[r²SCAN on HSE06 geometries] sapphire (aluminium oxide), P_O, charge 0, spin 1/2, about C2 symmetry, nucleus: Al with 5 O at 1.79 to 2.14 Å and 1 P at 2.24 Å, 2.24 Å from the atom with the most spin, mean of 2 alike: ²⁷Al quadrupolar coupling constant = -11.8 MHz, ∫(ρ↑ − ρ↓) dV over the atom's Voronoi cell = 0.040 electrons
[PBEsol on HSE06 geometries] wurtzite AlN in P63mc, As on Al's site, charge +1, spin 1/2, about Cs symmetry, nucleus: Al with 4 N at 1.88 to 1.90 Å, 7.71 Å from the atom with the most spin, mean of 2 alike (remark: this charge is never the stable one): ²⁷Al quadrupolar coupling constant = 1.70 MHz, ∫(ρ↑ − ρ↓) dV over the atom's Voronoi cell = 0.002 electrons